Simulation summary

Q: What does optB88-vdW//rev-vdW-DF2 give for the reaction Rh(acac)2* + O* → Rh(acac)* + CH3C(O)2CHC(CH3)O* on Rh(211) (acac: acetylacetonate) (remark: the same calculation in rev-vdW-DF2 missed its lab check; DFT didn't follow the whole path; further bonds break past the saddle)?
A: The reaction barrier referenced to the separately adsorbed reactants is 1.77 eV.